DFT results

- Cl at the Σ5 (210)[001] symmetric tilt grain boundary in bcc Mo, one solute atom per 0.89 nm²: r²SCAN (remark: not checked against measurements) free-surface segregation energy from a substitutional site in bulk Mo (negative if bound) (solute at its most stable site on either fracture surface) -6.83 eV